Computed values

CH3C(CH)(CH3)NH2 adsorbate on Ir(111)
functional: optB88-vdW//rev-vdW-DF2
remark: the same calculation in rev-vdW-DF2 missed its lab check
formation energy referenced to gas-phase CH4, NH3 and H2: 1.59 eV

NH3/β-Si3N4(0001) with 6.0 F nm⁻² and 6.0 NH nm⁻², molecular adsorbate, areal density 0.67 nm⁻²
functional: ωB97M-V//r²SCAN+rVV10
remark: not checked against measurements
binding energy to the surface (negative if bound): -0.44 eV

reaction NiCp(NO)(g) + 7/2 SiH2I2(g) → NiSi2(s) + CpH(g) + 3/2 SiI2(g) + 1/2 N2(g) + H2O(g) + 4 HI(g)
functional: r²SCAN+rVV10//rev-vdW-DF2
remark: this method missed its lab check, putting depositions too far uphill
reaction energy without zero-point or thermal corrections: 1.12 eV
free energy of reaction, ΔG_r, at 200 °C and a partial pressure of 1 bar for each gas: -1.16 eV
free energy of reaction, ΔG_r, at 300 °C and a partial pressure of 1 bar for each gas: -1.62 eV
free energy of reaction, ΔG_r, at 400 °C and a partial pressure of 1 bar for each gas: -2.08 eV

dissociative electron attachment to gas-phase MoH3 yielding MoH2⁻ + H
functional: r²SCAN-D4//ωB97X-D3(BJ)
remark: not checked against measurements
thermochemical onset at 0 K: 1.47 eV

bare Mo(110) surface, C atom (bonded to 3 H and N; one of 2 alike) of intact adsorbed SiMe3(NMe2), θ = 0.89 nm⁻²
functional: r²SCAN on r²SCAN+rVV10 geometries
remark: at best metastable, as a reacted form is lower
ground-state Bader charge of C: 0.26 e
Bader charge on core-ionised C, counting the hole's positive charge: -0.81 e
Bader electrons gained by the adsorbate upon core-hole creation (overestimates the charge transfer): 0.46

amorphous In-Ga-Zn-O (In:Ga:Zn = 2:1:1), In atom (neighbours O at 2.14, 2.15, 2.17, 2.17 and 2.41 Å; nearest metal Ga at 3.15 Å; 2.27 Å from the defect) at an O vacancy (charge +1; the missing O was bonded to 3 In and 1 Zn; nearest metals In at 2.1 Å, Zn at 2.2 Å, In at 2.3 Å, In at 2.5 Å and Ga at 3.3 Å)
functional: LAK on r²SCAN geometries
remark: a learned potential made the glass; it may ionize in a larger cell; this form is never the stable one in HSE06
s-projected atomic spin population (PAW sphere): 0.043 electrons
on-site p spin magnetisation within the PAW radius: 0.020 electrons
d spin density integrated over the atom's PAW sphere: 0.003 electrons

hydroxylated ZrO2(-111) in the monoclinic phase, with 4.5 bridging OH/nm², bis(2,4-dimethylpentadienyl)ruthenium adsorbed, surface cell area 1.33 nm², p = 10 Pa
functional: transition-state theory on optB88-vdW//r²SCAN+rVV10
remark: not checked against measurements
log10 of the equilibrium fractional coverage by the intact molecule at 250 °C, ignoring reactions: -3.4

Si(100)-(2×1)-H phase with all dimers doubly occupied as H–Si–Si–H, band of the symmetric C-H stretch of CH2 bonded to C and Si (mixed with the C-H stretch of CH2 bonded to two C; one mode per cell) at the reacting site after the step Si-H* + Si(nPr)(OMe)3 → Si-Si(nPr)(OMe)2* + MeOH, 1.2 nm² supercell
functional: PBEsol
remark: not checked against measurements; the product may have lower forms
IR intensity per cell with the field normal to the surface: 5.5 km/mol

gas-phase reaction InMe3 + H2O → InMe2(OH) + CH4
functional: ωB97M-V//PBE0-D3(BJ)
remark: not checked against measurements
enthalpy change of the reaction at 298 K: -68.8 kJ/mol
reaction free energy at 298 K and 1 bar: -66 kJ/mol
reaction free energy at 500 K and 1 bar: -65 kJ/mol
reaction free energy at 700 K and 1 bar: -64 kJ/mol

Si in place of one Ni atom 0.2 Å below the Al/Ni-terminated NiAl(110) surface
functional: BEEF-vdW on rescaled rev-vdW-DF2 geometries
remark: the same calculation in rev-vdW-DF2 missed its lab check on pure metals
energy to replace one nickel atom with silicon, using solid silicon and ferromagnetic solid nickel as reservoirs: 0.87 eV
segregation energy E_seg with respect to the same type of site at a depth of 4.2 Å (negative if this site is favoured): -1.25 eV

a-C:H with 36 at.% H (modeled as C96H54), one CO2 molecule
functional: transition-state theory on PBE0-D3(BJ) on r²SCAN+rVV10 geometries
remark: not checked against measurements; the glass is a bond-switching model; for the intact gas, which may also react with the glass; uncertain by an order of magnitude or more; a real film may be far more permeable
log10 permeability in mol/(m s Pa) at 200 °C (dilute-gas limit, median of 5 cells): -37.0
log10 permeability in mol/(m s Pa) at 400 °C (dilute-gas limit, median of 5 cells): -30.8

wurtzite GaN (space group P6_3mc, No. 186), O in an interstitial position (O(i)), charge -1, spin 1/2, about Cs symmetry, nucleus: Ga with 4 N at 1.95 to 1.99 Å, 4.31 Å from the atom with the most spin, mean of 2 alike
functional: r²SCAN on HSE06 geometries
remark: this charge is never the stable one
⁶⁹Ga nuclear quadrupole coupling eQV_zz/h: 12.9 MHz
∫(ρ↑ − ρ↓) dV over the atom's Voronoi cell: 0.002 electrons

pristine Ru(0001), reaction Ru(C6H6)(chd) → C12H13Ru* + H* (by C-H scission; Ru(C6H6)(chd) = (benzene)(1,3-cyclohexadiene)ruthenium) at a full inhibitor layer of butanethiol (bound by BuSH → C4H9S* + ½ H2; 5.7 per nm²), surface cell area 1.57 nm², p = 10 Pa
functional: transition-state theory on rev-vdW-DF2//r²SCAN+rVV10
remark: not checked against measurements; a surface atom is drawn up, over an unknown barrier; from a constrained structure, not a true saddle; with estimated vibrations
log10 of the surface reaction rate constant relative to the adsorbed state, k in s⁻¹, T = 250 °C: -57.7

germanium (100)-(2×1) surface, dimer dangling bonds each saturated by one H, reaction Ge-H* + Sn(NMe2)4 → Ge-Sn(NMe2)3* + HNMe2 (ligand exchange on a hydrogen-ended surface), surface cell area 1.28 nm²
functional: transition-state theory on r²SCAN+rVV10
remark: not checked against measurements
log10 k_ads→TS (k in s⁻¹) at 100 °C: 10.5
log10 k_ads→TS (k in s⁻¹) at 200 °C: 11.0
log10 k_ads→TS (k in s⁻¹) at 300 °C: 11.2
log10 k_ads→TS (k in s⁻¹) at 400 °C: 11.4

atom of phosphorus replacing aluminum at the coincidence interface joining the (111) face of Al3Sc to the (0001) face of ruthenium, A = 0.87 nm² per solute, coincidence lattice of 3:13 surface meshes, azimuthal rotation 16.1°, Ru strained by 2.7% and 2.7%
functional: r2SCAN
remark: not checked against measurements; an idealized interface, with no sites tried inside the Ru
E_seg,min (from a substitutional site in bulk Al3Sc, negative if bound): -0.88 eV

a-InGaZnO4 (cooling rate 3 K/ps), O atom (bonded to 1 In, 1 Ga and 2 Zn; to 1 Ga and 2 Zn without the defect; 2.81 Å from the defect) at interstitial H (charge -1; as a hydroxyl; nearest metals Ga at 2.6 Å, Ga at 2.6 Å, Zn at 3.1 Å, Zn at 3.1 Å and Zn at 3.2 Å)
functional: r2SCAN
remark: not checked against measurements; a learned potential made the glass; metals trap two of the electrons, and in HSE06 such forms are almost never as stable as charge +1; includes a lasting rearrangement of the glass; without the cell's charged background, about 0.2 eV higher per unit of positive charge; with the core hole its sign may differ
initial-state chemical shift of the O 1s binding energy from its mean in the defect-free film: -0.09 eV
initial-state O 1s core-level shift (CLS) from the same atom's binding energy in the pristine structure: 0.07 eV

N penetration into Rh(110), nitrogen at 1.6 atoms per nm², moving from its lowest energy minimum at depths up to 2.15 Å to its lowest at depths of 2.15 to 4.3 Å
functional: r²SCAN+rVV10 + harmonic transition-state theory on rescaled rev-vdW-DF2 geometries and vibrations
remark: run without spin, though it may be magnetic
rate constant at 200 °C expressed as log₁₀(k/s⁻¹): -12.0
rate constant at 300 °C expressed as log₁₀(k/s⁻¹): -7.7
rate constant at 400 °C expressed as log₁₀(k/s⁻¹): -4.6

HCP Ti(0001)–FCC Rh(111) contact, bottom-to-top order, 13:16 surface-cell match, maximum strain 0.8%, 14° twist between close-packed rows of successive crystals
functional: RPBE
remark: the same calculation in r2SCAN missed its lab check; an idealized interface
work of adhesion between lower Ti and upper Rh: 4.69 J m-2

F atom loss from gaseous PH2F to form PH2
functional: ωB97M-V//ωB97X-D3(BJ)
remark: not checked against measurements
BDE at 0 K: 4.79 eV

subsurface interstitial C under the Ta(110) surface, 1.6 C atoms/nm², most stable site up to 2.15 Å deep
functional: BEEF-vdW on rescaled rev-vdW-DF2 geometries
remark: the same calculation in rev-vdW-DF2 missed its lab check on pure metals
carbon absorption energy from CH4 gas with release of 2 H2 to the gas phase (positive = endothermic): 0.23 eV
E_rel with respect to C_ads: 0.12 eV

fluorite-type CoSi2 (space group Fm-3m, No. 225), V(Co)-mediated Al(Co) diffusion, path: the lowest for long-range travel
functional: RPBE
remark: not checked against measurements
migration barrier E_m: 2.64 eV

the gas-phase reaction CH3CH(OH)CH2NCH2 → CH3CHOH + CH2NCH2
functional: a collision-limit estimate on PBE0-D3(BJ) with Lindemann falloff
remark: not checked against measurements
upper bound on the rate constant as log10(k/s⁻¹), 300 °C, 100 Pa N2: -6.7

gaseous Ti(GeH3)Cl3, name: trichloro(germyl)titanium
functional: r²SCAN-D4//ωB97X-D3(BJ)
remark: not checked against measurements
IP_vert: 9.35 eV
adiabatic ionization potential with rearrangement of the cation: 8.32 eV
vertical electron affinity EA_v: 1.89 eV
EA_ad: 2.49 eV
vertical detachment energy of the anion: 2.76 eV

rhombohedral LiNbO3 (space group R3c, No. 161), Ge dopant on a Li site (Ge(Li)), using elemental reference phases for the atomic chemical potentials
functional: r²SCAN with HSE06 band edges
remark: not checked against measurements
ΔH_f (E_F = E_VBM + E_g/2): -0.01 eV
stable charge state q at midgap E_F: 3 e

Al adatom on Al/Pt-terminated fluorite PtAl2(110), surface reconstruction not considered
functional: PBEsol
remark: not checked against measurements; this ideal face wouldn't be stable in equilibrium
effective formation energy (stoichiometric bulk reference, 300 °C): -0.55 eV

amorphous ternary oxide containing gallium and zinc in a mole ratio of 5 to 1, Ga atom (bonded to 4 O; 3.92 Å from the defect) at an O vacancy holding one H (charge +1; as H on metal; the missing O was bonded to 3 Ga; nearest metals Ga at 1.8 Å, Ga at 2.2 Å, Ga at 2.4 Å, Ga at 3.3 Å and Ga at 3.5 Å)
functional: r2SCAN
remark: not checked against measurements; a learned potential made the glass; without the cell's charged background, about 0.2 eV higher per unit of positive charge; with the core hole its sign may differ
initial-state chemical shift of the Ga 1s binding energy from its mean in the defect-free film: 0.26 eV
initial-state Ga 1s core-level shift (CLS) from the same atom's binding energy in the pristine structure: -0.03 eV

isolated neutral Ir–Hg diatomic system, lab energies for Hg on stationary Ir, classical scattering off the repulsive wall of the lowest electronic state found
functional: scalar-relativistic r²SCAN
remark: not checked against measurements
nuclear contribution to the stopping cross section at 204 eV: 599 eV Å²
nuclear contribution to the stopping cross section at 613 eV: 1190 eV Å²
nuclear contribution to the stopping cross section at 2044 eV: 2360 eV Å²
nuclear contribution to the stopping cross section at 6131 eV: 4140 eV Å²

elementary step NH3* + I* → NH2* + HI* on Ni/Si-terminated NiSi(111)
functional: optB88-vdW//rev-vdW-DF2
remark: the same calculation in rev-vdW-DF2 missed its lab check
barrier height from the separately adsorbed reactants: 1.43 eV

regular Si-Si bond with added H and OH near the interface of nitrided SiO2 on Si(001), 1.2 angstroms inside the silicon from interface 1
functional: HSE06
remark: one site in one model; a metastable level; a lower structure may be missing; includes a wider rearrangement of the stack; this method missed its lab check
+2/+1 CTL with respect to the VBM of Si: 1.02 eV

gas-phase reaction PCl2(NiPr2) → PCl2 + NiPr2
functional: a collision-limit estimate on PBE0-D3(BJ)
remark: not checked against measurements
upper-limit estimate of log10(k_∞ / s⁻¹) at T = 200 °C: -11.3
upper-limit estimate of log10(k_∞ / s⁻¹) at T = 300 °C: -5.8
upper-limit estimate of log10(k_∞ / s⁻¹) at T = 400 °C: -1.9

(10-10) surface of α (corundum, R-3c) Al2O3, with water at a chemical potential of -1.5 eV from a free molecule's energy at 0 K, lowest termination found
functional: r²SCAN+rVV10
remark: not checked against measurements
water coverage: 9.7 H2O per nm²

Hf3Te2 (space group I4/mmm), r2SCAN structure
functional: r²SCAN + Boltzmann transport with a constant mean free path
remark: this method missed its lab check; without dispersion, so weakly bound layers or chains may lie too far apart; the bands' parts of the mean Hall coefficient nearly cancel, so unequal scattering could change even its sign; so anisotropic that a polycrystal's value can lie far from the mean
ordinary low-field Hall coefficient R_H for B ∥ a at 295 K (negative for electrons): 4.23 ×10⁻¹⁰ m³/C
295 K low-field ordinary Hall coefficient (B along c, electrons negative, holes positive): -4.28 ×10⁻¹⁰ m³/C
directional mean of the ordinary Hall coefficient for ω_cτ ≪ 1 at 295 K (R_H < 0 for electrons): 1.40 ×10⁻¹⁰ m³/C